Computed values

We ran rVV10 on C6H12N2PdS4 [P-1] (-2% biaxial strain in the (100) plane) and found that its hole mass (harmonic mean over directions) is 2.379 m_e, its energy relative to the unstrained cell is 0.447 meV/atom and its mean in-plane stress, positive in tension is -0.283 GPa.

When NbAlCo [No. 194] is calculated with DFT (PBEsol), the bulk modulus is 191 GPa.

When In₂SnS [No. 31] (constrained to the In₂SnSe lattice) is calculated with DFT (r2SCAN), the mean distance to the nearest neighbour is 2.715 Å and the mean distance from the S site to its 4 nearest neighbours is 2.743 Å.

When ordered GaSe₀.₅S₀.₅ [No. 10] (uniaxial ε_[010] = +1%, ε_⊥ = 0) is calculated with hybrid DFT (HSE06), the calculated smallest direct gap is 2.468 eV.

We ran DFT (PBEsol) on In7Pb5 [Pmm2] (+0.75% biaxial strain in the (001) plane) and found that its volume is 27.8 Å³/atom.

When LaCuF4 [P4/mmm] is calculated with PBEsol+U+D3(BJ), the volume is 14.0 Å³/atom.

When ordered Zr₀.₇₅Ti₀.₂₅As [No. 156] (external pressure of 7.5 GPa) is calculated with optB88-vdW, the density of states within about 0.2 eV of the Fermi level is 0.340 states/eV per atom.

When La₃Fe₂N₆ [No. 139] is calculated with DFT (r2SCAN), the density of states within about 0.4 eV of the Fermi level is 0.347 states/eV per atom, the spin polarisation near the Fermi level is 11.01 % and the largest spin moment on one atom is 2.646 μB.

We ran BEEF-vdW on Y₈C₂BiSb₃ [No. 38] and found that its density of states within about 0.4 eV of the Fermi level is 0.718 states/eV per atom.

We ran BEEF-vdW on Al₄NP₂Sb [No. 38] (under +4.5% shear between [010] and [001]) and found that its density of states within about 0.2 eV of the Fermi level is 0.154 states/eV per atom, its energy relative to the unstrained cell is 7.195 meV/atom and its shear stress is 2.533 GPa.

We ran DFT (r2SCAN) on TaCo3 [R-3m] and found that its reflectance at 589 nm is 59.69 %, its refractive index at 589 nm is 5.363, its extinction coefficient at 589 nm is 3.567, its refractive index at 193 nm is 1.330 and its extinction coefficient at 193 nm is 2.549.

When BAlN₂ [No. 29] (+3% equibiaxial strain in (001), other strain components zero) is calculated with DFT-LDA, the mean electron effective mass is 0.62 m_e.

When MgCdZn₂O₄ [No. 6] (+1% (010) biaxial strain) is calculated with DFT (PBEsol), the lowest optical phonon at the zone centre (negative if imaginary) is 66.25 cm⁻¹.

When Cs₂Cu₂Cd₂Se₃S [No. 8] (uniaxially strained by +1.5% along [100]) is calculated with hybrid DFT (HSE06), the longest distance from Cd to its first shell of neighbours is 2.705 Å and the mean transverse strain is -0.410 %.

When lanthanum scandate [No. 156] is calculated with MACE-MPA-0 (machine-learned potential) (remark: doubtful: the cell is unstable against strain in DFT), the elastic constant C11 is 152.1 GPa, the elastic constant C12 is 132.8 GPa, the elastic constant C13 is 61.98 GPa, the elastic constant C33 is 117.4 GPa and the elastic constant C44 is 45.23 GPa.

We ran hybrid DFT (HSE06) on C₄H₇BrINTe₂ [No. 9] (uniaxially strained by +2% along [001]) (remark: doubtful) and found that its mean electron effective mass is 4.74 m_e.